Simulation summary

At the DD-r2SCAN level, interstitial N in β-Si3N4 (P63/m) (net spin 1 μB at charge -2 and 0 μB at charge -3, in a metastable form at charge -3) (remark: one charge is never the lowest (negative U)) shows a mass-weighted atomic displacement between the relaxed -2 and -3 charge states of 1.46 amu^½ Å and a maximum ionic displacement between the -2 and -3 charge states of 0.17 Å.

According to HSE06, a vacancy on the lanthanum sublattice (V(La)) in hexagonal La2O3 (P-3m1) (total magnetization (μB): 1 for q = 0, 0 for q = -1, metastable minimum for q = -1) (remark: the same atoms are lower as another defect) has a mass-weighted atomic displacement between the relaxed 0 and -1 charge states of 3.82 amu^½ Å and a maximum ionic displacement between the 0 and -1 charge states of 0.27 Å.